Simulation summary

Q: What does r²SCAN give for an extra Au atom in amorphous Hf41Si11N48 (relaxed from the largest voids, mean over sites) (remark: a learned potential made the glass)?
A: The Bader effective charge of Au at its stable site, positive for electron loss is -1.35 e, the Bader volume of Au at its equilibrium site is 27.2 Å3, the magnetic moment of Au at rest is 0 Bohr magnetons and the nearest-neighbour distance from Au at its equilibrium position is 2.54 Å.

Q: What does r²SCAN give for a substitutional Au impurity at the Si site in Pd2Si [P-62m] (the lowest of the inequivalent sites)?
A: The QTAIM atomic charge q(Au) is -0.29 e, the magnetic moment on the Au atom is 0 Bohr magnetons, the trace of the relaxation volume tensor is 9.1 Å3, the minimum Au-Pd distance is 2.63 Å and the minimum Au-Si distance is 3.21 Å.

Task: estimate the r²SCAN result for migration of the Au interstitial in IrO2 [P42/mnm] (remark: a structure wasn't relaxed in its final electronic state).
Answer: QB(Au, TS) from Bader charge analysis 0.61 e, local magnetic moment on Au in the transition state 0 Bohr magnetons, V_rel (saddle point) 14.2 Å3, minimum Au-O distance at the transition state 2.09 Å and minimum Au-Ir distance at the transition state 2.47 Å

Task: estimate the r²SCAN result for an extra Au atom in amorphous Si2N2O (charge 0, mean over cells' lowest sites) (remark: a learned potential made the glass; charge or spin leaves the guest in some cells).
Answer: Bader effective charge of Au, positive for electron loss -0.39 e and spin moment of the whole cell (N↑ − N↓) 1 Bohr magnetons

Task: estimate the r²SCAN result for Au migration by the interstitial mechanism in MoP [P-6m2].
Answer: QB(Au, TS) from Bader charge analysis -0.62 e, local magnetic moment on Au in the transition state 0 Bohr magnetons, V_rel (saddle point) 22.9 Å3, minimum Au-P distance at the transition state 2.27 Å and minimum Au-Mo distance at the transition state 2.49 Å